compound  symmetry  case  experiment  functional  calculated E$_g$ [eV]
V$_2$PdCuS$_4$  P312, #149  -  -  GGA-PBEsol  0.0
Ba$_2$Sr$_2$Se$_3$Te  I4/mmm, #139  at 8 GPa  -  GLLB-SC  2.7
XeF2  I4/mmm  -  -  LDA  2.2
Ca$_2$PdPtAu$_2$Al$_4$  Amm2, #38  -  -  mTASK  0.0
Al$_3$NbMo$_4$  P4/mmm, #123  -  -  mTASK  0.0
MgBi2O6  P-31m  -  MgBi2O6 (P42/mnm): optical gap = 1.8 eV (diffuse reflectance)  r2SCAN+SOC  0.8
PbZnO$_2$  P4mm, #99  on the lattice of SnZnO2  -  HSE  1.6
Na$_2$IrF$_6$  P$\bar{3}$1m, #162  -0.5% biaxial strain in the (0001) plane  -  r²SCAN  0.5
Ca$_4$Ag$_3$Ge  R$\bar{3}$m, #166  at 4.5 GPa  -  WC  0.0
Au$_8$Ge  I4/mmm, #139  -  -  vdW-DF3-opt1  0.0
Co$_2$AlCu  P4mm, #99  -  -  HSE  0.0
Mg$_5$Be$_2$Se$_3$Te$_4$  R3m, #160  -  -  r²SCAN  2.3